ordered InP0.75As0.25 (space group Cm, #8) was studied in SCAN, where its directional harmonic mean hole mass ⟨1/m_h*⟩⁻¹ equals 0.094 m_e.